amorphous HfO2 with 6.7 OH per nm², trimethylgallium adsorbed on a full inhibitor layer of (dimethylamino)trimethylsilane (bound by SiMe3(NMe2) + H* → SiC3H9* + C2H7N; 2.5 per nm²), less one molecule per cell,, 1.19 nm² cell; transition-state theory on HSE06-D3(BJ)//r2SCAN+rVV10 (remark: not checked against measurements; one patch of a glass that a learned potential made; with estimated vibrations); kB T² d ln k_des/dT for molecular desorption at 250 °C 1.14 eV; log10 of the first-order rate constant for molecular desorption in s⁻¹ at 150 °C 6.0; log10 of the first-order rate constant for molecular desorption in s⁻¹ at 250 °C 8.6; log10 of the first-order rate constant for molecular desorption in s⁻¹ at 350 °C 10.4